KReH2Br8 (P-1) | r2SCAN+rVV10 | Weiss temperature θW 151 K